When a (10-10) slab of Sc6Zr2Ag (space group P-62m, no. 189) (14.6 Å film) is calculated with r²SCAN, the mean nearest-neighbor separation is 2.957 angstrom, the film thickness measured between the outermost atomic centers is 12.91 angstrom and the closest atom–atom distance is 2.744 angstrom.